Calculated properties

crystal  symmetry  theory  result  experimental value
Mo3Cr22Ni50  #1  DFT-r2SCAN  largest atom-resolved magnetic moment 2.42 Bohr magnetons; magnetization 0.00 T; absolute value of the spin polarization at EF 0.00 %  -
CsBa2Co2F11  I4/mmm  r2SCAN+U  magnetization M 0.0 μ_B/atom  -
hexagonal close-packed Tc  -  r2SCAN+rVV10  modulus of rigidity (G) 137 GPa; elastic modulus (E) 359 GPa  shear modulus 123 GPa (hcp, polycrystal, 298 K), Young's modulus 322 GPa (hcp)
NaGaTe2  #122  DFT-r2SCAN  calculated Eg 1.9 eV  -